Q: What does r2SCAN+rVV10 give for polar orthorhombic (Pca21) HfO2 ((011) film at 0% biaxial strain) (remark: not checked against measurements)?
A: The calculated E_g is 5.0 eV.

Q: What does HSE06 on r2SCAN+rVV10 geometries give for wurtzite-type AlN with lutetium substituted on 33.3% of the cation sites ((0001) film at -3% biaxial strain, one quasi-random Al32Lu16N48 cell, uniform polarization reversal through the layered hexagonal structure)?
A: The calculated E_g (at the transition state) is 3.3 eV.

Q: What does r2SCAN+rVV10 give for monoclinic (P21/c) ZrO2 with Ge on 6.25% of the cation sites (clamped to the polar phase's (111) plane at +3% biaxial strain, in its own lowest orientation, one quasi-random Zr30Ge2O64 cell) (remark: not checked against measurements)?
A: The calculated E_g (counting any defect levels) is 3.9 eV.

Q: What does DD-PBE0 on r2SCAN+rVV10 geometries give for SrHfO3 (perovskite) with vacancy concentrations of 1/8 V_Hf and 2/8 V_O per formula unit (lowest arrangement found, stress-free, space group P1) (remark: not checked against measurements)?
A: The calculated E_g is 5.1 eV.

Q: What does HSE06 on r2SCAN+rVV10 geometries give for Al-doped ferroelectric orthorhombic HfO2 (Pca2_1) with 12.5% of the cations substituted, the dopants clustered on neighboring sites and charge-compensating vacancies on 3.12% of the O sites (stress-free, Hf28Al4O62 cell) (remark: not checked against measurements)?
A: The calculated E_g (counting any defect levels) is 5.5 eV.

Task: estimate the HSE06 on r2SCAN+rVV10 geometries result for ZrO2 in the antipolar Pbca structure with a cation-site Ge doping level of 9.38% (stress-free, one quasi-random Zr29Ge3O64 cell) (remark: not checked against measurements).
Answer: calculated E_g (counting any defect levels) 4.9 eV

Q: What does hybrid DFT (HSE06) give for polar orthorhombic (Pca21) Hf0.5Zr0.5O2 with Sn on 6.25% of the cation sites (stress-free, one quasi-random Hf15Zr15Sn2O64 cell) (remark: not checked against measurements)?
A: The calculated E_g (counting any defect levels) is 5.5 eV.

Q: What does HSE06 on r2SCAN+rVV10 geometries give for tetragonal (P42/nmc) Hf0.5Zr0.5O2 with Ga on 12.5% of the cation sites and compensating vacancies on 3.12% of the O sites (clamped to the polar phase's (111) plane at +2% biaxial strain, in its own lowest orientation, one quasi-random Hf14Zr14Ga4O62 cell) (remark: not checked against measurements; the tetragonal cell is distorted, and is tetragonal only on average)?
A: The calculated E_g (counting any defect levels) is 5.6 eV.

Q: What does HSE06 on r2SCAN+rVV10 geometries give for rutile TiO2 with 1 V for Ti and 1 N for O in 8 formula units (lowest arrangement found, stress-free, space group Cm) (remark: not checked against measurements)?
A: The calculated E_g is 3.1 eV.

Task: estimate the HSE06 on r2SCAN+rVV10 geometries result for wurtzite GaN co-doped with Mg (25% of cation sites) and Si (25% of cation sites) (stress-free, one quasi-random Ga24Mg12Si12N48 cell, lowest unconstrained path found for polarization reversal in 48 formula units).
Answer: calculated E_g (at the transition state) 2.9 eV

Task: estimate the DD-PBE0 on r2SCAN+rVV10 geometries result for perovskite SrTiO3 with 4 La for Sr and 4 Al for Ti in 8 formula units (one quasi-random cell, stress-free, space group Cc) (remark: not checked against measurements).
Answer: calculated E_g 4.1 eV

Q: What does HSE06 on r2SCAN+rVV10 geometries give for Pca21-phase Hf0.5Zr0.5O2 doped with 3.12% La and 3.12% Y (cation-site basis) and containing 1.56% compensating O vacancies (O-site basis) (stress-free, one quasi-random Hf15Zr15LaYO63 cell, uniform polarization reversal with the polar and spacer layers swapping roles) (remark: the band's highest image may be no saddle; another path to the same state is lower)?
A: The calculated E_g (at the transition state) is 5.0 eV.

Task: estimate the HSE06 on r2SCAN+rVV10 geometries result for Y-substituted polar orthorhombic ZrO2 with Y on 6.25% of cation sites and 1.56% of the O sites vacant to compensate it ((001) film at 0% biaxial strain, one quasi-random Zr30Y2O63 cell, uniform polarization reversal with oxygen crossing the cation planes, through Pbcm).
Answer: calculated E_g (at the transition state) 4.7 eV

Task: estimate the HSE06 on r2SCAN+rVV10 geometries result for polar orthorhombic (Pca21) HfO2 with Si on 6.25% of the cation sites ((111) film at +2% biaxial strain, one quasi-random Hf30Si2O64 cell, uniform polarization reversal with the polar and spacer layers swapping roles) (remark: the polar phase is strongly distorted; another path to the same state is lower).
Answer: calculated E_g (at the transition state) 6.4 eV

Q: What does HSE06 on r2SCAN+rVV10 geometries give for wurtzite AlN co-doped with Ca (8.33% of cation sites) and Si (8.33% of cation sites) ((0001) film at +1% biaxial strain, one quasi-random Al40Ca4Si4N48 cell, lowest unconstrained path found for polarization reversal in 48 formula units)?
A: The calculated E_g (at the transition state) is 4.1 eV.

Q: What does HSE06 on r2SCAN+rVV10 geometries give for wurtzite GaN with Hf on 12.5% of the cation sites and compensating vacancies on 4.17% of the cation sites (stress-free, one quasi-random Ga40Hf6N48 cell, uniform polarization reversal through the layered hexagonal structure)?
A: The calculated E_g (at the transition state) is 2.7 eV.

Q: What does r2SCAN+rVV10 give for a 7-layer stack of BN in Ab Bc Ca Ab Bc Ca Ab stacking (sites lettered from the bottom, anions in capitals) (remark: not checked against measurements)?
A: The calculated E_g is 4.3 eV.

Q: What does DFT-LDA give for aluminum-doped ZrO2, antipolar orthorhombic phase (Pbca), 6.25% of cation sites doped, 1.56% of oxygen sites vacant as compensation (clamped to the polar phase's (111) plane at +3% biaxial strain, in its own lowest orientation, one quasi-random Zr30Al2O63 cell) (remark: not checked against measurements)?
A: The calculated E_g (counting any defect levels) is 3.6 eV.

Q: What does HSE06 on r2SCAN+rVV10 geometries give for Pca21-phase ZrO2 doped with 3.12% Ga and 3.12% Sc (cation-site basis) and containing 1.56% compensating O vacancies (O-site basis) (stress-free, one quasi-random Zr30GaScO63 cell, uniform polarization reversal through the tetragonal structure)?
A: The calculated E_g (at the transition state) is 5.1 eV.

Q: What does DFT (r2SCAN) give for Al0.75Sc0.25N, layered hexagonal, buckling suppressed by constraint, La dopant on 16.7% of cation sites (clamped to the wurtzite phase's (0001) plane at -1% biaxial strain, one quasi-random Al28Sc12La8N48 cell) (remark: the same calculation in HSE06 missed its lab check)?
A: The calculated E_g (counting any defect levels) is 2.2 eV.

Task: estimate the HSE06 on r2SCAN+rVV10 geometries result for ZrO2 in the tetragonal P42/nmc structure with Ba replacing 3.12% of the cations, charge-balanced by vacancies on 1.56% of the O sites (clamped to the polar phase's (001) plane at -1% biaxial strain, in its own lowest orientation, one quasi-random Zr31BaO63 cell) (remark: not checked against measurements).
Answer: calculated E_g (counting any defect levels) 5.6 eV

Task: estimate the HSE06 on r2SCAN+rVV10 geometries result for monoclinic P21/c Hf0.5Zr0.5O2 with 3.12% anion-site N doping and 1.56% of O sites vacant for charge compensation (clamped to the polar phase's (001) plane at 0% biaxial strain, in its own lowest orientation, one quasi-random Hf16Zr16O61N2 cell) (remark: not checked against measurements).
Answer: calculated E_g (counting any defect levels) 5.0 eV

Q: What does DFT-LDA give for zb-GaN:Gd with Gd on 33.3% of cation sites (stress-free, one quasi-random Ga32Gd16N48 cell) (remark: the same calculation in HSE06 missed its lab check; 4f levels left out)?
A: The calculated E_g (counting any defect levels) is 1.8 eV.

Q: What does HSE06 on r2SCAN+rVV10 geometries give for monoclinic (P21/c) Hf0.5Zr0.5O2 with Mg on 3.12% of the cation sites and compensating vacancies on 1.56% of the O sites (clamped to the polar phase's (001) plane at +3% biaxial strain, in its own lowest orientation, one quasi-random Zr16Hf15MgO63 cell) (remark: not checked against measurements)?
A: The calculated E_g (counting any defect levels) is 5.4 eV.

Task: estimate the HSE06 on r2SCAN+rVV10 geometries result for a heterobilayer with BN on top of polar CuInP2Se6 (√7×√7 on 1×1 cells, rotated by 19°, the polar layer strained to fit, the polar layer's dipole towards BN, which lies on its side with the Cu) (remark: not checked against measurements).
Answer: calculated E_g 1.8 eV

Q: What does hybrid DFT (HSE06) give for La-doped m-HfO2 (space group P21/c), 6.25 cat.% La, with 1.56% compensating and 3.12% uncompensated vacancies on the O sites (stress-free, one quasi-random Hf30La2O61 cell) (remark: not checked against measurements)?
A: The calculated E_g (counting any defect levels) is 1.4 eV.

Q: What does hybrid DFT (HSE06) give for tetragonal Hf0.5Zr0.5O2:Gd,Ta (P42/nmc, 3.12% Gd and 3.12% Ta relative to all cations) (stress-free, one quasi-random Hf15Zr15GdTaO64 cell) (remark: not checked against measurements; 4f levels left out)?
A: The calculated E_g (counting any defect levels) is 5.7 eV.

Q: What does HSE06 on r2SCAN+rVV10 geometries give for polar orthorhombic (Pca21) ZrO2 with La on 12.5% of the cation sites and compensating vacancies on 3.12% of the O sites, with the dopants filling adjacent cation planes in turn, normal to the polar phase's a axis (stress-free, Zr28La4O62 cell, lowest unconstrained path found for polarization reversal in 32 formula units) (remark: a more distorted form of the stress-free polar phase is lower)?
A: The calculated E_g (at the transition state) is 4.6 eV.

Task: estimate the DFT (r2SCAN) result for Hf0.5Zr0.5O2 in the tetragonal P42/nmc structure with Sc replacing 6.25% of the cations, charge-balanced by vacancies on 1.56% of the O sites (clamped to the polar phase's (001) plane at -1% biaxial strain, in its own lowest orientation, one quasi-random Hf15Zr15Sc2O63 cell) (remark: not checked against measurements).
Answer: calculated E_g (counting any defect levels) 4.5 eV

Q: What does HSE06 on r2SCAN+rVV10 geometries give for TiO2:Bi,F (rutile, 1 Bi_Ti + 1 F_O in 8 f.u.) (lowest arrangement found, stress-free, space group Cm) (remark: not checked against measurements)?
A: The calculated E_g is 2.9 eV.

Q: What does HSE06 on r2SCAN+rVV10 geometries give for wurtzite GaN co-doped with Zn (8.33% of cation sites) and Zr (8.33% of cation sites) (stress-free, one quasi-random Ga40Zn4Zr4N48 cell, uniform polarization reversal through the layered hexagonal structure)?
A: The calculated E_g (at the transition state) is 2.5 eV.

Task: estimate the DD-PBE0 on r2SCAN+rVV10 geometries result for rutile TiO2 with 1 Ga for Ti and 1 interstitial H in 8 formula units (lowest arrangement found, stress-free, space group P1) (remark: not checked against measurements).
Answer: calculated E_g 3.5 eV